DFT results

low-temperature orthorhombic NiLa2O4; DFT-r2SCAN; modulus of rigidity (G): 69 GPa; Young's modulus E: 178 GPa